crystal & system & theory & remark & result \\
\hline
InGaZnO$_4$ (amorphous, bare surface) & surface Zn atom (bonded to 4 O; 1.6 Å below the adsorbate-free surface's top heavy atom) beside the adsorbed product of the step Ta(NMe2)5 → Ta(NMe2)4* + NMe2*, at a coverage of 0.86/nm² & PBEsol ΔSCF on r2SCAN+rVV10 geometries & its lab check passed, but had no case like this; one small patch, and a learned potential made the glass; the product may have lower forms & XPS chemical shift of Zn 2p3/2 from the substrate component -0.07 eV \\
a-SiO$_2$ slab with 4.1 surface OH per nm² & reaction O-H* + MoCl5 → O-MoCl4* + HCl at a full inhibitor layer of trimethoxy(phenyl)silane (bound by SiPh(OMe)3 + H* → SiC8H11O2* + CH4O; 2.1 per nm²), less one molecule per cell,, lateral cell area: 1.45 nm² & r2SCAN+rVV10 & one patch of a glass that a learned potential made; the reference layer relaxed to a lower form; the slab has a lower form & Bader net atomic charge of the reacting O at the saddle point -1.33 e; Bader net atomic charge of the reacting H at the saddle point 0.50 e; Bader net atomic charge of the reacting Mo at the saddle point 2.19 e; Bader net atomic charge of the reacting Cl at the saddle point -0.48 e \\
nitrided SiO$_2$ film on a 4H-SiC(11$\bar{2}$0) substrate & N atom (bonded to 3 Si at 1.76 to 1.78 Å; 1.8 Å from the defect's centre; 0.9 Å into the 4H-SiC from the interface) at a Si dangling bond (backed by two C and one N) (charge 0; spin moment 1 μB; 0.7 Å into the 4H-SiC from the interface) in a stack & HSE06 ΔSCF & atoms' shifts narrowly missed their lab check; one small model of the interface; the mean of any spin-split line & N 1s core-level binding energy referenced to the VBM of 4H-SiC and calibrated against one experimental peak 395.94 eV \\
near-interface N vacancy in Si$_4$O$_5$N$_2$/Si(001) & within a-Si$_4$O$_5$N$_2$, 3.0 Å beyond interface 2, first shell of 3 Si & HISS & one site in one model; shallow levels aren't counted; the defect moves or rebonds away from this site & equilibrium charge state at E$_F$ = E$_{VBM}$ of Si 1 e; thermodynamically stable charge state for E$_F$ at the Si CBM -1 e \\